Calculated properties

[HSE06] BiKLiRb in #11: Rb–neighbour distance averaged over the 15 closest atoms = 4.112 Å, K–neighbour distance averaged over the 15 closest atoms = 4.113 Å